DFT results

Sn2PbCd2S5 (No. 12) | MS-PBEl (remark: doubtful: it includes the strain energy of another functional's geometry) | Pb3Cd2S5–Sn3Cd2S5 mixing energy (C2/m endmembers as reference) -0.633 meV/atom
SnPb2Cd2S5 (No. 8) | r²SCAN (remark: doubtful: the cell and its end members may not have kept one structure) | Pb3Cd2S5–Sn3Cd2S5 mixing energy (C2/m endmembers as reference) -1.873 meV/atom